formula	case	theory	remark	Rice-Wang change in work of separation per solute atom, solute on the Cu fracture surface (negative if embrittling) [eV]
Ag at the Cu/TiN coincidence phase boundary with (111) planes facing each other and Ti-terminated TiN	one impurity atom per 0.66 nm², near-coincidence match of 4:3 surface cells, in-plane rotation 30°, misfit accommodated by straining TiN -2.4% and -2.4%	DFT (PBEsol)	the same calculation in r2SCAN missed its lab check; an idealized interface, with no sites tried inside the TiN; the conductor would break within itself first	-0.50